At the r2SCAN level, SrAlSi₅O₂N₇ (space group P1, triclinic) shows a net moment of 0.00 μB/atom.